Formula; Symmetry; Method; Result
Ta5Cr4Rh; P4/mmm; r²SCAN; "resistivity times mean free path along worst axis 27.1 ×10⁻¹⁶ Ω m²; spin polarisation of current -31 %"
SrMg3Si3; Cmcm, no. 63; r²SCAN; resistivity times mean free path along worst axis 350 ×10⁻¹⁶ Ω m²
C20H26N10O14; P-1; r2SCAN+rVV10; "hole mass (at 3° from a) 1.8 m_e; hole mass (at 15° from the normal to the ac plane) 12 m_e"
V2Sb; I4/mmm, no. 139; r²SCAN; states at Fermi level with spin-orbit coupling 0.38 per eV per atom
Sc3Pt2Au3; P-62m, no. 189; r²SCAN; "interband ε2 (0.5 eV) 118; interband ε2 (0.75 eV) 45; interband ε2 (1 eV) 34; interband ε2 (1.25 eV) 23; interband ε2 (1.5 eV) 18; interband ε2 (2 eV) 16"
TlAg2IBr2; P21/m, no. 11; r2SCAN+rVV10; "mean Bader basin volume (Tl) 32.7 Å³; mean Bader basin volume (Ag) 20.3 Å³; mean Bader basin volume (I) 42.5 Å³; mean Bader basin volume (Br) 33.0 Å³"
Ba2Sr2In3; R-3m; r²SCAN; "nearest neighbours (Sr–In) 3.47 Å; nearest neighbours (Ba–In) 3.61 Å"
KAg2PuCl6; R-3, no. 148; r2SCAN+rVV10; site moments (Pu) 4.71 μB
FeSb3(PO4)6; R3, no. 146; r2SCAN+U; "shear modulus 49.7 GPa; Young's modulus 120 GPa; Poisson ratio 0.21; density 3.70 g/cm³; hydrostatic bulk modulus 67.4 GPa; universal anisotropy index 0.52"
Mn3Cr2Sn(PO4)6; P1, no. 1; HSE; "sizes of the largest moments within atomic spheres (Mn) 4.07 μB; sizes of the largest moments within atomic spheres (Cr) 2.53 μB"
AgInF4; P21/c, no. 14; r²SCAN; distance to the next valence band 0.32 eV
Sr3CoRu2O9; P-3m1, no. 164; HSE; calculated least direct gap 1.83 eV